Calculated properties

crystal & method & result \\
\hline
cubic cobalt(111) on top of orthorhombic V3B4(001) & r2SCAN+rVV10 & closest atomic contact across the interface 2.36 Å; work function of Co minus that of V3B4 1.07 eV \\
Al0.8125Ga0.1875N–gallium nitride heterointerface, coherently strained to (0001)-oriented GaN & HSE06+SOC & CBO (GaN relative to Al0.8125Ga0.1875N) -1.02 eV; computed Eg(Al0.8125Ga0.1875N) 4.67 eV; computed Eg(GaN) 3.22 eV \\